DFT results

HSE06 run on copper molybdenum oxide (CuMo2O7) (space group #13) finished: E_f = -1.64 eV atom⁻¹
r²SCAN+U+rVV10 run on LiTiVO4 (space group Imma), (011) surface finished: surface energy γ = 1.40 J/m²
r²SCAN+rVV10 run on zirconium indium silicide (Zr5In3Si) (space group #193) finished: net magnetic moment μ = 0.00 μ_B/atom
r2SCAN run on scandium niobium germanide (ScNbGe) (space group #139), (001) surface (remark: on (001), next to Ge and Sc) finished: activation barrier Ea for dissociative adsorption of H2(g) calculated with the r2SCAN functional = 0.645 eV, activation barrier Ea for H2(ads) dissociation calculated with the r2SCAN functional = 0.83 eV, H2 dissociation TS energy (r2SCAN) = 0.65 eV
r2SCAN run on titanium vanadium carbide (Ti2V2C3) (space group #12) finished: E_f = -0.82 eV atom⁻¹
r2SCAN run on Sr2TeS (space group #166) finished: bulk modulus K = 42 GPa
r2SCAN run on SrGa2Al2 (space group I4/mmm), (112) surface finished: E_vac − EF = 3.77 eV
r2SCAN run on BaPd5 (space group P6/mmm), (11-20) surface finished: E_vac − EF = 3.81 eV